| crystal | symmetry | case | theory | result | measured |
|---|---|---|---|---|---|
| CoAlCrBSe6 | P-31m | - | r2SCAN+rVV10 | maximum local moment m_max 2.60 μB; net magnetization 0.13 T; magnitude of the spin polarization at the Fermi level 62 %; energetic preference for ferromagnetism over the lowest-lying alternative ordering 15 meV per magnetic atom | - |
| Bi2O3 | P21 | - | a learned potential, harmonic, on a structure that the potential relaxed and DFT didn't | frequency of the softest zone-centre optic mode with a machine-learning interatomic potential (negative when imaginary) 26 cm^-1; highest Γ-point phonon frequency without LO-TO splitting (machine-learning potential) 583 cm^-1; minimum phonon frequency over cell-doubling q-points with a machine-learned interatomic potential (negative values denote imaginary frequencies) -36 cm^-1; frequency of the most unstable phonon mode with a machine-learned interatomic potential (negative, or 0 if all modes are stable) -36 cm^-1; highest phonon wavenumber calculated with a machine-learning force field 650 cm^-1 | - |
| BaAu2NbS4 | I222 | - | r²SCAN | net magnetization 0.00 Bohr magnetons per atom | - |
| YMo4N5 | Pca21 | - | r²SCAN | net magnetization 0.00 Bohr magnetons per atom | - |
| CoPtGa2O6 | Ibca | - | HSE06 | atomic volume 10.4 Å3/atom | - |
| La2AlWN5 | P42/mbc | - | r²SCAN | atomic volume 13.3 Å3/atom | - |
| CrMn2SiC | Cmcm | - | r²SCAN | mass per unit volume 6.00 g/cm³; E_coh per atom 4.60 eV atom⁻¹; total DOS at the Fermi energy 0.492 per eV per atom | - |
| LiMo3Se3 | P-3 | - | HSE06 | calculated electronic band gap 0.44 eV | - |
| Ag3RuCl6 | P63/m | - | r2SCAN+rVV10 | formation energy per atom -0.71 eV atom⁻¹ | - |
| CoPd2Te2 | C2 | - | PBEsol with the coupling to phonons | linear specific heat coefficient 12.49 mJ/(mol K²) | - |
| CrTiF8 | P-1 | - | r2SCAN+U+rVV10 | mass per unit volume 3.46 g/cm³; formation energy with respect to competing phases 53 meV/atom | - |
| FeGa2Te5 | P21/c | - | r2SCAN+rVV10 | calculated electronic band gap 0.00 eV | - |
| MgVMo3N6 | P-6c2 | - | PBEsol | maximum local moment m_max 0.82 μB; net magnetization 0.11 T; magnitude of the spin polarization at the Fermi level 98 %; energetic preference for ferromagnetism over the lowest-lying alternative ordering 17 meV per magnetic atom | - |
| MnCoGa2 | I4/mmm | - | r²SCAN | formation energy per atom -0.16 eV atom⁻¹ | - |
| Hg4Po3Te | P3121 | (0001) surface plane | r2SCAN+rVV10 | specific surface energy 0.35 J/m2 | - |
| NbAsS5 | P-1 | - | r2SCAN+rVV10 | formation energy per atom -0.59 eV atom⁻¹ | - |
| Pd6SiB | Pmc21 | - | r²SCAN | atomic volume 13.6 Å3/atom | - |
| CuGa2Si2N5 | Pbcn | - | r²SCAN | mass per unit volume 5.00 g/cm³; formation energy with respect to competing phases 116 meV/atom; E_coh per atom 5.03 eV atom⁻¹ | - |
| SrAu2O4 | I41/a | - | r2SCAN+rVV10 | bulk modulus B 115 GPa | - |
| BiScSe3 | Fddd | - | r2SCAN+rVV10 | mass per unit volume 5.84 g/cm³; formation energy with respect to competing phases 33 meV/atom; E_coh per atom 4.15 eV atom⁻¹ | - |
| RbNbO3 | R-3 | - | r²SCAN | formation energy per atom -2.72 eV atom⁻¹ | - |
| NaHg2O2 | P-1 | - | r²SCAN | mass per unit volume 8.22 g/cm³; formation energy with respect to competing phases 73 meV/atom; E_coh per atom 2.23 eV atom⁻¹ | - |
| černýite (Cu2CdSnS4) | - | - | r2SCAN+rVV10 | mass per unit volume 4.83 g/cm³; formation energy with respect to competing phases 7 meV/atom; E_coh per atom 3.70 eV atom⁻¹ | density 4.77 g/cm³ (tetragonal, calculated from X-ray cell) |
| NiCrO2 | P21/m | - | r2SCAN+U | bulk modulus B 172 GPa | - |